Formula, Space group, Theory, Number of 3d electrons per zinc atom in filled states, Zn 3d-band center vs. EF (occupied states) [eV], Number of 4s electrons per germanium atom in filled states, Ge 4s-band center vs. EF (occupied states) [eV], Number of 4p electrons per germanium atom in filled states, Ge 4p-band center vs. EF (occupied states) [eV]
tetragonal La2MnZn3Ge4, No. 115, DFT (r2SCAN), 9.9, -8.21, 1.5, -9.08, 3.4, -3.37